Simulation summary

* Mg4LaZn3 in P4/mmm: DFT-LDA DOS within ~0.2 eV of EF 0.679 states/eV per atom
* Ti2V3Cr in R-3m: hybrid DFT (HSE06) DOS within ~0.2 eV of EF 0.945 states/eV per atom
* α′-Ag3In in Pm-3m, strained +2.25% in shear between [001] and [110]: DFT (PBEsol) DOS within ~0.2 eV of EF 0.295 states/eV per atom, mean Fermi velocity ⟨vF⟩ 12.18 10⁵ m/s, shearing stress 0.501 GPa
* tetragonal cobalt distannide in I4/mcm, +1.2% strain applied along the [100] axis: LDA+SOC DOS within ~0.2 eV of EF 0.506 states/eV per atom
* trigonal ScLaPt2Al2 in P-3m1, at 12 GPa: HISS DOS within ~0.2 eV of EF 0.396 states/eV per atom
* hexagonal tungsten(III) oxide in P6_3/mmc: rVV10 DOS within ~0.2 eV of EF 0.596 states/eV per atom
* tetragonal LaNiGa5 in P4/mmm: GAM DOS within ~0.2 eV of EF 0.479 states/eV per atom
* trigonal PtPdTe4 in P-3m1: DFT-LDA (remark: doubtful: the average over energy may be far from the value at the Fermi level itself, and can even change the other way) DOS within ~0.2 eV of EF 0.467 states/eV per atom
* tetragonal Zr4PtAg in P4/mmm: rMS-RPBEl DOS within ~0.2 eV of EF 0.545 states/eV per atom
* cubic In4LaY in F-43m: HSEsol DOS within ~0.2 eV of EF 0.391 states/eV per atom
* cubic NiTaF6 in Fm-3m: mBEEF DOS within ~0.2 eV of EF 2.317 states/eV per atom, electron spin polarization in an energy window around EF -22.56 %, maximum local spin moment 1.444 μB
* VGeW in I4mm: r2SCAN+rVV10 DOS within ~0.2 eV of EF 0.920 states/eV per atom, mean Fermi velocity ⟨vF⟩ 3.662 10⁵ m/s